According to DFT (r2SCAN), cubic ZrN in Fm-3m (sheared along [1-10] on (110), cell otherwise free to relax) has a lowest phonon frequency on a small supercell's q-grid at shear strain γ = 10.5% (zone-center acoustic modes omitted, negative for an unstable mode) of 2.29 THz.